First-principles data

When FeNi3Ga12 (Amm2) is calculated with r2SCAN (remark: doubtful: it includes the strain energy of another functional's geometry), the mixing energy relative to NiGa3 and FeGa3 in the P42/mnm structure is -2.729 meV per atom.